First-principles data

Q: What does vdW-DF-C09 give for Sn2Re2Se5Te3 (P3m1) (at 2 GPa) (remark: doubtful: the average over energy may be far from the value at the Fermi level itself, and can even change the other way)?
A: The average DOS within approximately ±0.4 eV of the Fermi level is 0.576 states/eV per atom.

Q: What does WC give for tetragonal AgCuPd$_{4}$Sn$_{2}$ (P4/nmm)?
A: The average DOS within approximately ±0.4 eV of the Fermi level is 0.401 states/eV per atom.

Task: estimate the DFT (r2SCAN) result for hexagonal Al$_{5}$GaN$_{6}$Zr$_{12}$ (P-62m).
Answer: average DOS within approximately ±0.4 eV of the Fermi level 0.365 states/eV per atom

Q: What does SOGGA give for CrPt (P4/mmm)?
A: The average DOS within approximately ±0.4 eV of the Fermi level is 0.917 states/eV per atom, the maximum spin magnetic moment on a single atom is 1.808 μB, the MAE per atom (> 0 for easy axis) is 0.080 meV/atom, the magneto-crystalline anisotropy energy (MAE) per volume (positive values favour an easy axis) is 0.971 MJ/m³ and the local orbital moment on the most magnetic species is 0.010 μB.
Experimentally, CrPt (CuAuI type, P4/mmm) has an ordered moment of 2.24 μB (for Cr, 300 K, atomically ordered).

Task: estimate the DFT (PBEsol) result for trigonal Hf$_{2}$Ni$_{12}$Si$_{7}$ (P-3).
Answer: average DOS within approximately ±0.4 eV of the Fermi level 0.497 states/eV per atom

Q: What does DFT (LDA) give for rhombohedral Ca$_{4}$Co$_{3}$Ir$_{3}$Pb$_{2}$ (R-3m) (+3% (0001) biaxial strain)?
A: The average DOS within approximately ±0.4 eV of the Fermi level is 1.065 states/eV per atom, the spin polarization around the Fermi energy is -42.06 % and the maximum spin magnetic moment on a single atom is 1.360 μB.

Task: estimate the SCAN result for orthorhombic Ir$_{2}$O$_{8}$RuW (Cmm2).
Answer: average DOS within approximately ±0.4 eV of the Fermi level 0.442 states/eV per atom

Q: What does DFT (LDA) give for Pb2Bi2S5 (P-3m1)?
A: The average DOS within approximately ±0.4 eV of the Fermi level is 0.447 states/eV per atom.